Computed values

When Nb2Te3O11 [P21212, orthorhombic] is calculated with r²SCAN, the avg. Bader charge (Nb) is 2.90 e, the avg. Bader charge (Te) is 2.47 e and the avg. Bader charge (O) is -1.20 e. We ran HSE06 on Rb4PdP2S8 [P-1, triclinic] and found that its calculated smallest direct gap is 2.96 eV and its calculated band gap with SOC is 2.85 eV. We ran r²SCAN on Y6Pt2N [P21/c, monoclinic] and found that its avg. Bader charge (Y) is 1.44 e, its avg. Bader charge (Pt) is -3.09 e and its avg. Bader charge (N) is -2.04 e. We ran r²SCAN+U shifted to the HSE06 gap on ZnInMoO4 [Imma, orthorhombic] and found that its static index of refraction (electronic only) is 2.12, its high-frequency dielectric constant ε∞ is 4.50, its refractive index at 589 nm is 2.21, its double refraction at long wavelengths is 0.046, its birefringence Δn at 589 nm is 0.053 and its direct absorption onset at α = 1 μm⁻¹ is 2.79 eV. When BiCrIrO6 [P42nm] is calculated with r²SCAN+U, the bulk modulus is 186 GPa. We ran r²SCAN on CrFe2SnC [C2/m, monoclinic] and found that its net spin moment is 0.00 μB per atom. We ran r²SCAN+rVV10 on RaAcAgTe3 [Cmcm] and found that its number of 4d electrons per silver atom in filled states is 9.9, its VBM-referenced center of mass of the occupied Ag 4d partial DOS is -3.81 eV, its number of 6d electrons per actinium atom in filled states is 2.0, its number of 5f electrons per actinium atom in filled states is 0.5, its VBM-referenced center of mass of the occupied Ac 5f partial DOS is -2.34 eV and its number of 5s electrons per tellurium atom in filled states is 1.7. When C7H3CdNO4 [P21/c, monoclinic] is calculated with r²SCAN+rVV10, the elastic constant C44 is 8.1 GPa, the elastic constant C55 is 7.2 GPa, the elastic constant C66 is 23.7 GPa, the elastic constant C15 is -7.1 GPa, the elastic constant C25 is -4.3 GPa and the elastic constant C35 is -2.5 GPa. When V2Rh9Ir [P4/mmm, tetragonal] is calculated with r²SCAN, the formation energy is -0.26 eV/atom. We ran r²SCAN shifted to the HSE06 gap on Fr(O2)4 [Immm, orthorhombic] and found that its index of refraction for a-polarized light (589 nm) is 2.71, its refractive index along the b axis at 589 nm is 4.00 and its real part of the refractive index for E ∥ c at 589 nm is 1.80. We ran r²SCAN+rVV10 on RbAuZrTe3 [P21/m, monoclinic] and found that its electron density-of-states effective mass is 0.89 m₀, its CB effective density of states at 300 K is 2.1e+19 per cm³, its ΔE to next CB is 0.10 eV, its effective mass of holes is 0.44 m₀, its hole DOS mass mdh is 0.82 m₀ and its valence band effective density of states Nv at 300 K is 1.9e+19 per cm³. When MoPt2-type CrNi2 [Immm, orthorhombic] is calculated with r²SCAN, the average Bader volume of Cr is 10.0 Å^3 and the average Bader volume of Ni is 11.7 Å^3. When FeReF6 [C2/m, monoclinic] is calculated with r²SCAN+U, the average Bader volume of Fe is 9.6 Å^3, the average Bader volume of Re is 11.7 Å^3 and the average Bader volume of F is 15.0 Å^3. We ran r²SCAN on Cu2Zn [Cmcm, orthorhombic] and found that its shear modulus G is 48.5 GPa, its Young's modulus is 131 GPa, its transverse contraction ratio is 0.35, its crystal density is 8.83 g/cm^3, its bulk modulus B is 144 GPa and its universal anisotropy factor AU is 0.49. In experiments on Cu2Zn (phase not stated), the Young's modulus is 99.665 GPa (transverse vibrations). When Ni3Zn2B [C2/m, monoclinic] is calculated with r²SCAN (remark: metallic, and in good metals electrons carry most of the heat), the Pugh ratio (K/G) is 2.54, the longitudinal wave speed cL is 5.75 km s⁻¹, the shear-wave speed cs is 2.92 km s⁻¹, the mean acoustic wave velocity is 3.27 km s⁻¹, the Debye temperature TD is 447 K and the lower limit of lattice thermal conductivity is 1.4 W m-1 K-1. We ran r²SCAN on CoMnGaSe4 [P4122] and found that its calculated bandgap is 0.00 eV. When Rb3GaSb2 [Ibam, orthorhombic] is calculated with r²SCAN+rVV10, the calculated smallest direct gap including spin–orbit coupling (SOC) is 0.76 eV. We ran r²SCAN on BaCuCrSe3 [P21/m, monoclinic] and found that its convex hull distance ΔE_hull is 17 meV atom⁻¹, its cohesive energy is 4.03 eV/atom and its crystal density is 5.80 g/cm^3. When AgZnRhF6 [P-31c, trigonal] is calculated with r²SCAN shifted to the HSE06 gap, the real part of the refractive index at 589 nm with the electric field perpendicular to c is 1.72 and the real part of the refractive index for E ∥ c at 589 nm is 1.70. When Sc2FeRh5B2 [P4/mbm, tetragonal] is calculated with r²SCAN, the saturation magnetisation μ_0M_s is 0.42 T and the Fermi-level spin polarization is 8 %. As measured, it has a saturation moment per atom of 0.33 μB (ordered Ti3Co5B2 type, maximum measured value). When HgGeSb2 [I-42d, tetragonal] is calculated with r²SCAN+rVV10, the V/N is 31.0 A^3/atom. When Sr2CaTi3O9 [P4/mmm, tetragonal] is calculated with r²SCAN, the energy separation ΔE to the next valence band is 0.00 eV. When Ca3Rh(CN)3 [P63/m] is calculated with r²SCAN, the distance between the nearest carbon and nitrogen atoms is 1.23 Å, the distance between the nearest rhodium and carbon atoms is 1.89 Å and the distance between the nearest calcium and nitrogen atoms is 2.37 Å. We ran HSE06 on C16H12I2 [R-3m, rhombohedral] and found that its calculated bandgap is 4.16 eV. We ran r²SCAN on YbOsF6 [Fm-3m, cubic] and found that its avg. Bader charge (Yb) is 2.14 e, its avg. Bader charge (Os) is 2.14 e and its avg. Bader charge (F) is -0.71 e. We ran r²SCAN on rhombohedral K2LiAlF6 [R-3m] and found that its electron density-of-states effective mass is 0.57 m₀, its CB effective density of states at 300 K is 1.1e+19 per cm³, its ΔE to next CB is 1.65 eV, its effective mass of holes is 8.8 m₀, its hole DOS mass mdh is 6.6 m₀ and its valence band effective density of states Nv at 300 K is 4.2e+20 per cm³. We ran r²SCAN+rVV10 on MgInAlTe4 [I-4] and found that its hole effective mass in the ab plane is 0.75 m₀ and its m*h,∥c is 0.80 m₀. We ran r²SCAN on Cu6TiNbS8 [P-4m2, tetragonal] and found that its average Bader volume of Cu is 14.2 Å^3, its average Bader volume of Ti is 9.1 Å^3, its average Bader volume of Nb is 12.7 Å^3 and its average Bader volume of S is 27.7 Å^3. When CaLa2PdPt2Sn3 [Amm2, orthorhombic] is calculated with r²SCAN, the average Bader volume of Ca is 13.7 Å^3, the average Bader volume of La is 21.3 Å^3, the average Bader volume of Pd is 21.9 Å^3, the average Bader volume of Pt is 28.6 Å^3 and the average Bader volume of Sn is 24.9 Å^3. When Ac2AuP2O [C2/m, monoclinic] is calculated with r²SCAN, the calculated smallest direct gap is 0.24 eV and the calculated band gap with SOC is 0.15 eV. When 193Ir Mössbauer spectroscopy of Ca2Ir [I4/mcm, tetragonal] is calculated with r²SCAN, the Ir Mössbauer isomer shift with respect to iridium metal is 1.49 mm/s. We ran r²SCAN+rVV10 on C12H16Br2MnN8 [C2/c, monoclinic] and found that its E_VBM − E_VBM(opposite spin) is 1.60 eV and its width of the fully spin-polarized energy window above the CBM is 0.64 eV.